DFT results

With r²SCAN, we obtain for Ni₂MnS₄ (No. 74) a volume scaling exponent of the magnetic moment of 2.21 and a K of 81.9 GPa.
With r²SCAN, we obtain for Sr2Zn2O2TeSe (P3m1) a n(Te 5p) per atom summed over filled states of 5.2, a barycentre of the filled part of the Te 5p band referenced to the valence band edge E_v of -2.38 eV, a n(Se 4p) per atom summed over filled states of 5.2 and a barycentre of the filled part of the Se 4p band referenced to the valence band edge E_v of -3.00 eV.
Calculations on Na₂Pa₂USe₆ (No. 12) with r2SCAN+rVV10 yield a V/N of 27.8 Å^3/atom.
With r²SCAN, we obtain for CuZnPdO₄ (No. 74) a separation of the two highest valence bands in the VBM spin channel of 0.02 eV.